Calculated properties

With DFT-PBEsol, we obtain for ZrIr2Ga (space group P4/mmm) a calculated bandgap energy of 0.00 eV.
Calculations on Y3Sc2InN6 (space group C2/m) with OFR2 yield a calculated bandgap energy of 0.80 eV.
Calculations on NbPt3 (space group Pm-3m, No. 221) ((001)-plane biaxial strain: +1%, cell clamped out of plane) with CHGNet 0.3.0 (machine-learned potential) yield a minimum optical phonon frequency ω_min at the Γ point (imaginary modes negative) of -26.55 1/cm.
With rev-vdW-DF2, we obtain for PtCoNi2Si2 (space group P4mm) a volume of 12.0 A^3/atom.